Compound; Theory; Remark; Result
W_Se in free-standing monolayer 2H-WSe₂; r2SCAN+rVV10; not checked against measurements; "formation energy when neutral (from bcc W and solid Se) 6.47 eV; formation energy when neutral (W-rich) 5.66 eV; formation energy when neutral (Se-rich) 8.09 eV"
CN substituting for S in freestanding monolayer 2H-MoS₂; rev-vdW-DF2; "a lower bound, as the guest's own compounds aren't counted; not checked against measurements"; "formation energy when neutral (Mo-rich, with C from graphite and N from N2 gas) 2.24 eV; formation energy when neutral (S-rich, with C from graphite and N from N2 gas) 3.58 eV"
N on S's site beside N on S's site in the same plane in free-standing monolayer 2H-WS2; r2SCAN+rVV10; "a lower bound, as the guest's own compounds aren't counted; not checked against measurements"; "formation energy when neutral (W-rich, with N from N2 gas) 0.56 eV; formation energy when neutral (S-rich, with N from N2 gas) 3.10 eV"
Fe interstitial inside the layer of free-standing monolayer 2H-MoTe₂; r2SCAN+rVV10; not checked against measurements; formation energy when neutral (from bcc Fe) 1.40 eV